Q: What does PBEsol give for Ta₂CrIr (space group P4/mmm) (at a pressure of 4 GPa) (remark: without LO-TO splitting)?
A: The top optical phonon is 278 cm⁻¹.

Q: What does PBEsol give for Na₂SiSeO₆ (space group R3) (remark: without LO-TO splitting)?
A: The top optical phonon is 752 cm⁻¹.

Q: What does r2SCAN give for CsHgInBr₆ (space group P312) (remark: without LO-TO splitting)?
A: The top optical phonon is 181 cm⁻¹.

Task: estimate the r2SCAN result for WCu₄ (space group I4/mmm) (remark: without LO-TO splitting).
Answer: top optical phonon 246 cm⁻¹

Task: estimate the PET-MAD-S 1.6 (machine-learned potential) result for W₂TiSi₂C₅ (space group R3m) (+1% axial strain in the [0001] direction) (remark: without LO-TO splitting).
Answer: top optical phonon 755 cm⁻¹

Task: estimate the PBEsol result for KTaF₆ (space group Fm3̄m) (fixed RbTaF₆ cell) (remark: without LO-TO splitting).
Answer: top optical phonon 672 cm⁻¹

Q: What does r2SCAN give for Sb₄AlNAs₄ (space group I4̄) (-0.5% axial strain in the [110] direction) (remark: without LO-TO splitting)?
A: The top optical phonon is 391 cm⁻¹.

Q: What does PBEsol give for Co₂HfSi₂ (space group I4/mmm) (at a pressure of 4 GPa) (remark: without LO-TO splitting)?
A: The top optical phonon is 554 cm⁻¹.

Q: What does PET-OMat-S (machine-learned potential) give for Al₂Ga₂SbAs₃ (space group Pmm2) (remark: without LO-TO splitting)?
A: The top optical phonon is 360 cm⁻¹.

Task: estimate the r2SCAN result for Zr₃GeO₈ (space group I4̄2m) ([001], [110] shear strain component = +1.5%) (remark: without LO-TO splitting).
Answer: top optical phonon 764 cm⁻¹

Q: What does PET-OMat-S (machine-learned potential) give for HgSnBiAs (space group I2₁2₁2₁) (remark: without LO-TO splitting)?
A: The top optical phonon is 184 cm⁻¹.

Q: What does PBEsol give for eitelite Na₂MgC₂O₆ (remark: without LO-TO splitting)?
A: The top optical phonon is 1438 cm⁻¹.

Q: What does MACE-MPA-0 (machine-learned potential) give for LuTiNO₂ (space group I2₁2₁2₁) (remark: without LO-TO splitting)?
A: The top optical phonon is 773 cm⁻¹.

Task: estimate the PBEsol result for Mg₂Cd₃S₅ (space group Imm2) (ε_biax = +2% in the (100) plane, all other strains zero) (remark: without LO-TO splitting).
Answer: top optical phonon 328 cm⁻¹

Task: estimate the r2SCAN result for B19 VPt (space group Pmma) (remark: without LO-TO splitting).
Answer: top optical phonon 260 cm⁻¹

Task: estimate the vdW-DF2 result for BaCuAs (space group P6̄m2) (fixed BaCuP cell) (remark: without LO-TO splitting).
Answer: top optical phonon 178 cm⁻¹